OH-covered a-SiO<sub>2</sub> with 4.1 OH sites per nm², reaction O-H* + SiI4 → O-SiI3* + HI (first ligand exchange), cell area 1.45 nm²; transition-state theory on rev-vdW-DF2//r²SCAN+rVV10 (remark: r2SCAN+rVV10 missed its lab check on barriers; one patch of a glass that a learned potential made); log10 of the reaction rate per free site (s⁻¹) from the gas phase at 1 Torr and 100 °C: -6.5; log10 of the reaction rate per free site (s⁻¹) from the gas phase at 1 Torr and 200 °C: -5.3; log10 of the reaction rate per free site (s⁻¹) from the gas phase at 1 Torr and 300 °C: -4.5; log10 of the reaction rate per free site (s⁻¹) from the gas phase at 1 Torr and 400 °C: -3.9; common logarithm of the rate coefficient in s⁻¹ for reaction from the adsorbed state at T = 100 °C: -3.6; common logarithm of the rate coefficient in s⁻¹ for reaction from the adsorbed state at T = 200 °C: -0.3
Ge(111), with one H on each top Ge atom, reaction Ge-H* + WF6 → Ge-WF5* + HF (ligand exchange on a hydrogen-ended surface), 1.25 nm² cell; transition-state theory on rev-vdW-DF2//r²SCAN+rVV10 (remark: not checked against measurements); log10 of the reaction rate per free site in s⁻¹ from the gas at 1 Torr and 100 °C: -17.5; log10 of the reaction rate per free site in s⁻¹ from the gas at 1 Torr and 200 °C: -13.4; log10 of the reaction rate per free site in s⁻¹ from the gas at 1 Torr and 300 °C: -10.8; log10 of the reaction rate per free site in s⁻¹ from the gas at 1 Torr and 400 °C: -8.9; log10 of the rate coefficient in s⁻¹ for crossing the barrier out of the adsorbed state at 100 °C: -10.2; log10 of the rate coefficient in s⁻¹ for crossing the barrier out of the adsorbed state at 200 °C: -5.6
NH<sub>2</sub>/NH-terminated β-Si<sub>3</sub>N<sub>4</sub>(0001) (6.0 and 6.0 nm⁻², respectively), reaction N-SiH2(NHtBu)* + NH2 → N-SiH(NHtBu)* + NH3 (hydrogen abstraction by a radical; following N-H* + SiH2(NHtBu)2 → N-SiH2(NHtBu)* + tBuNH2; the grafted Si is bonded to one NH of the surface), cell area 1.50 nm²; transition-state theory on HSE06-D3(BJ)//r²SCAN+rVV10 with a ωB97M-V cluster correction (remark: not checked against measurements); log10 of the reaction rate per free site (s⁻¹) from the gas phase at 1 Torr and 100 °C: 2.8; log10 of the reaction rate per free site (s⁻¹) from the gas phase at 1 Torr and 200 °C: 2.9; log10 of the reaction rate per free site (s⁻¹) from the gas phase at 1 Torr and 300 °C: 2.9; log10 of the reaction rate per free site (s⁻¹) from the gas phase at 1 Torr and 400 °C: 3.0; common logarithm of the rate coefficient in s⁻¹ for reaction from the adsorbed state at T = 100 °C: 9.5; common logarithm of the rate coefficient in s⁻¹ for reaction from the adsorbed state at T = 200 °C: 10.0
Si(100)(2×1) with two Cl atoms per dimer (one on each Si), etch step Cl2(g) → Cl (held as an anion, near the surface but with no covalent bond to it) + Cl (on the site's own Si and its neighbour Si), with the surface's Si-Si parted (the first reaction of Cl2 near the Si-Ge back bond of (*Ge)(*Si)(*SiCl)SiCl; Ge in place of one of the site's Si neighbours), cell area 1.18 nm²; transition-state theory on RPBE//r²SCAN+rVV10 (remark: r2SCAN+rVV10 missed its lab check on barriers; another bond may react more easily); log10 of the reaction rate per free site in s⁻¹ from the gas phase at 1 Torr and 25 °C: -20.1; log10 of the reaction rate per free site in s⁻¹ from the gas phase at 1 Torr and 250 °C: -10.4; log10 of the reaction rate per free site in s⁻¹ from the gas phase at 1 Torr and 600 °C: -5.1